Calculated properties

We ran RPBE//r2SCAN+rVV10 on the reaction HBr(g) → HBr(surface, split or whole) on initially bare α-Al2O3(0001), after adsorbing 10.2 HBr per nm² (1.37 nm² cell) (remark: not checked against measurements; a rebuilt layer, which a real surface needn't reach) and found that its mean energy of reaction for building up this coverage from zero is -0.33 eV and its mean energy change of the reaction on going from 7.3 nm⁻² to this coverage is 1.45 eV.
When the reaction HF(g) → HF(surface, split or whole) on H-passivated Si(111) slab, one H per top Si atom, with 1.7 HF per square nanometre adsorbed on it (1.15 nm² cell) is calculated with rev-vdW-DF2//r2SCAN+rVV10 (remark: r2SCAN+rVV10 missed its lab check on metals; a rebuilt layer, which a real surface needn't reach), the mean energy of reaction for building up this coverage from zero is -0.81 eV and the mean energy change of the reaction on going from 0.9 nm⁻² to this coverage is -1.18 eV.